Relaxed structures from a DFT study of the gas-phase protolysis W(CH3)5Cl + HCl → W(CH3)4Cl2 + CH4

They can include metastable forms and fragments. Learned potentials proposed many of the starting structures.

A free molecule (5 C, 1 Cl, 15 H and 1 W atoms, singlet), relaxed in ωB97X-D3(BJ):
22
pbc="F F F"
W 0.386 -0.253 0.098
C 0.05 -0.463 2.183
H -0.5 -1.366 2.483
H 1.05 -0.49 2.645
H -0.485 0.425 2.556
C -0.071 -1.445 -1.635
H -0.13 -2.5 -1.32
H 0.798 -1.342 -2.308
H -0.983 -1.173 -2.178
C -0.38 1.282 -1.221
H 0.44 1.668 -1.848
H -0.719 2.109 -0.572
H -1.216 0.993 -1.868
C 1.75 1.357 0.346
H 2.395 1.067 1.192
H 2.391 1.464 -0.543
H 1.278 2.325 0.567
C -1.769 -0.432 0.255
H -2.337 -0.326 -0.675
H -1.943 -1.446 0.657
H -2.162 0.289 0.99
Cl 2.157 -1.744 0.197
